DFT results

When CoRh<sub>2</sub>Sb (space group I4/mmm, No. 139) is calculated with DFT (r2SCAN), the mean atomic volume is 15 Å³/atom.
We ran DFT (r2SCAN) on Lu<sub>2</sub>O<sub>5</sub>Sr<sub>2</sub> (space group Cmcm, No. 63) and found that its mean atomic volume is 15 Å³/atom.